Computed values

Calculations on TiVSn2S8 [P2/m] (-1% (001) biaxial strain) with rev-vdW-DF2 yield a mean density of states in a window of roughly ±0.4 eV centred on EF of 0.395 states/eV per atom, a spin polarization ratio near the Fermi energy of 30.62 %, a highest spin magnetic moment among all atomic sites of 0.663 Bohr magnetons, a strain-induced change in total energy of 1.345 meV atom⁻¹ and a ⟨σ∥⟩ (tension positive) of -0.918 GPa. Calculations on BaAl2TiO6 [R-3] with MACE-MPA-0+D3(BJ) (machine-learned potential) yield a volume per atom of 13.7 Å³ per atom. With HSE06 hybrid DFT, we obtain for SnSe [Pm-3m] (using the PbSe cell parameters) a mean density of states in a window of roughly ±0.2 eV centred on EF of 0.358 states/eV per atom and an average Fermi velocity of 6.175 10⁵ m/s. Calculations on γ′-AlCo3 (+3% (001) biaxial strain) with SCAN yield a volume per atom of 10.8 Å³ per atom. Calculations on Pd6AuCu2Sn3 [Pmmm] (-2.25% (010) biaxial strain) with r2SCAN meta-GGA (remark: without LO-TO splitting) yield a maximum zone-center phonon frequency (no LO-TO splitting) of 207 cm⁻¹. Calculations on kotulskite (PdTe) [P63/mmc] (+0.75% shear strain between [1-100] and [0001]) with DFT (PBEsol) yield a softest optical mode frequency at q = 0 (negative if unstable) of 77.85 cm⁻¹. With GW (G0W0@HSE06), we obtain for MgCdSi2As4 [Fmm2] a theoretical band gap Eg of 0.88 eV. With MACE-MPA-0 (machine-learned potential), we obtain for TiNi3 [Fm-3m] a softest optical mode frequency at q = 0 (negative if unstable) of 153.9 cm⁻¹. With HSE06+D3(BJ), we obtain for SnPt2S2Se4 [P3m1] a mean density of states in a window of roughly ±0.2 eV centred on EF of 0.050 states/eV per atom. Calculations on Ba2AgAl [R3m] with DFT (PBEsol) yield a volume per atom of 40.0 Å³ per atom. With rMS-RPBEl, we obtain for Mn2RuAuSb2 [P-4m2] (uniaxially strained by +3% along [110]) a magnetic moment of 1.29 μ_B/atom. Calculations on C4H6I2N2Zn [Cmcm] (at 4 GPa) with vdW-DF3-opt2 yield a theoretical minimum direct band gap of 3.106 eV. With MACE-MPA-0 (machine-learned potential), we obtain for MgPd2Ag [Fm-3m] a heat of formation of -0.43 eV per atom. With RPA@r²SCAN, we obtain for Hf5Ta [P-62m] a heat of formation of 0.09 eV per atom. With RPA@r²SCAN, we obtain for V2CO [P63/mmc] a heat of formation of -1.27 eV per atom. With r2SCAN meta-GGA, we obtain for CaSnTeO6 [P312] (uniaxially strained by +3% along [1-100]) a volume per atom of 13.6 Å³ per atom.